Calculated properties

Ba3SrGe2O8 (space group Amm2, No. 38), under +1.5% shear between [100] and [010]
functional: DFT-r2SCAN
energy relative to the unstrained cell: 0.568 meV/atom
shear stress: 0.849 GPa

SrCaO2 (space group R-3m), +1% biaxial strain in the (0001) plane
functional: PET-OMat-S+D3(BJ) (machine-learned potential)
energy relative to the unstrained cell: 1.903 meV/atom
mean in-plane stress, positive in tension: 1.951 GPa

InGaAl3Sb5 (space group R3m, No. 160), -1.5% isotropic strain within the (0001) plane
functional: DFT-PBEsol
energy relative to the unstrained cell: 4.549 meV/atom
mean in-plane stress, positive in tension: -1.663 GPa

ScPt2Ga7 (space group I4/mmm, No. 139), +1.2% isotropic strain within the (110) plane
functional: SevenNet-0 (machine-learned potential)
energy relative to the unstrained cell: 0.692 meV/atom
mean in-plane stress, positive in tension: 0.463 GPa

Mn5Co (space group P-62m, No. 189), under +3% shear between [0001] and [11-20]
functional: MACE-MPA-0 (machine-learned potential)
energy relative to the unstrained cell: 1.659 meV/atom
shear stress: 1.652 GPa

GaAlPAs (space group Pmm2, No. 25), -3% isotropic strain within the (001) plane
functional: DFT (LDA)
energy relative to the unstrained cell: 16.04 meV/atom
mean in-plane stress, positive in tension: -4.162 GPa

Fe2AlB2 (space group Cmmm), +3.6% uniaxial strain along [100], other dimensions held
functional: CHGNet 0.3.0 (machine-learned potential)
energy relative to the unstrained cell: 8.773 meV/atom
uniaxial stress, positive in tension: 8.682 GPa

TaC (space group P-62m, No. 189), ε_biax = -3% in the (10-10) plane, all other strains zero
functional: MACE-MPA-0 (machine-learned potential)
energy relative to the unstrained cell: 47.48 meV/atom
mean in-plane stress, positive in tension: -22.36 GPa